Computed values

[PBEsol] Cu4HgSe6Sn2Te2Zn (Cm): energy of mixing from Cu2HgSnSe3Te and Cu2ZnSnSe3Te in the Cm structure = 3.440 meV/atom